Calculated properties

[DFT (PBEsol)] Ni3Co (space group Pmmn): electronic DOS in a window of about ±0.2 eV centered on the Fermi energy = 1.284 states/eV per atom, spin polarization P close to the Fermi level = -75.74 %, largest local spin magnetic moment μ_spin = 1.848 Bohr magnetons [measured: Ni3Co (Fm-3m): ordered moment 1.9 μB (for Co, neutron diffraction)]
[TM] CuIrTi2Hf2 (space group P4/mmm), (001)-plane biaxial strain: -3.6%, cell clamped out of plane: electronic DOS in a window of about ±0.2 eV centered on the Fermi energy = 0.457 states/eV per atom
[r2SCAN meta-GGA] TiNb2SiC4 (space group P3m1): electronic DOS in a window of about ±0.2 eV centered on the Fermi energy = 0.453 states/eV per atom, Voigt–Reuss–Hill shear modulus = 60.66 GPa, VRH Young's modulus = 164.7 GPa, c11 = 297.4 GPa, c12 = 127.0 GPa, c13 = 166.8 GPa
[HSE06 hybrid DFT] Y2Ag4In3 (space group P-3m1): electronic DOS in a window of about ±0.2 eV centered on the Fermi energy = 0.253 states/eV per atom
[r2SCAN+SOC] Ga4Au3PdBa2 (space group P-4m2): electronic DOS in a window of about ±0.2 eV centered on the Fermi energy = 0.482 states/eV per atom
[OFR2] InPt2Ti2 (space group P4/mbm): electronic DOS in a window of about ±0.2 eV centered on the Fermi energy = 0.705 states/eV per atom
[PBEsol+U+SOC] GdCoPb5 (space group P4/mmm), on the lattice of GdCoIn5: electronic DOS in a window of about ±0.2 eV centered on the Fermi energy = 0.597 states/eV per atom, largest local spin magnetic moment μ_spin = 6.900 Bohr magnetons, maximum absolute local orbital moment = 0.053 Bohr magnetons
[r2SCAN meta-GGA] CoHoC (space group P42/mmc), at 5 GPa: electronic DOS in a window of about ±0.2 eV centered on the Fermi energy = 1.746 states/eV per atom, spin polarization P close to the Fermi level = -81.65 %, largest local spin magnetic moment μ_spin = 3.684 Bohr magnetons